At the SOGGA11 level, Cr7Si (space group I4/mmm) (remark: doubtful: it includes the strain energy of another functional's geometry) shows a ΔEf of -0.02 eV atom⁻¹.